r²SCAN+U gives SrZnCoF6 [P-31c] a mean Sr Bader volume of 17.6 Å3, a mean Zn Bader volume of 8.5 Å3, a mean Co Bader volume of 9.2 Å3 and a mean F Bader volume of 15.4 Å3.

r²SCAN+U gives Ag2FeF6 [C2/m] (remark: elastically unstable) a density of 5.22 g/cm³.

r2SCAN gives Sr4Zn3In [Pmm2] an atomic volume of 32.5 A^3/atom.

r2SCAN predicts that Mg3Ni2Ga9 [Immm] has a nearest-neighbour Ga–Ga distance of 2.53 Å, a Ni–Ga nearest-neighbor distance of 2.56 Å, a Mg–Ni nearest-neighbor distance of 2.79 Å and a Mg–Ga nearest-neighbor distance of 2.92 Å.

r2SCAN gives CuHg2AlS4 [I-4] a centroid of the occupied S 3p PDOS (E_VBM = 0) of -3.54 eV.

r2SCAN gives NiPd2 [C2/m] a density of states at the Fermi level of 0.66 per eV per atom.

r²SCAN+rVV10 shifted to the HSE06 gap gives YAlSe3 [Pm] a calculated absorption onset energy minus bandgap of 0.04 eV, an absorption threshold for vertical transitions at α = 10 μm⁻¹ of 3.11 eV, a linear absorption coefficient (direct transitions, 589 nm) of 0.00 per μm and a photovoltaic efficiency limit of a 0.5 μm film from direct optical transitions of 12.2 %.

r²SCAN+rVV10 predicts that Fe4S5 [P4/n] has a total magnetic moment per atom of 0.00 μ_B/atom.